DFT results

According to r2SCAN molecular dynamics, the recoil ejection of SiCl from the surface of initially clean Si(100)-p(2×2) (asymmetric dimers) with 0.8 HCl/nm² added (kick along the outward normal to the group SiCl as a whole, which has 3 Si-Si bonds to the surface and whose Si lies 1.94 Å below the highest atom, 1.18 nm² cell at 0 K, one trajectory after a recoil of 9.184 eV) has a magnetic moment within the SiCl's atomic spheres (at 9.86 fs) of 0.00 μB, a magnetic moment within the SiCl's atomic spheres (at 20.52 fs) of 0.00 μB, a magnetic moment within the SiCl's atomic spheres (at 34.27 fs) of 0.00 μB, a magnetic moment within the SiCl's atomic spheres (at 49.62 fs) of 0.18 μB, a magnetic moment within the SiCl's atomic spheres (at 69.42 fs) of 0.01 μB and a magnetic moment within the SiCl's atomic spheres (at 93.62 fs) of 0.15 μB.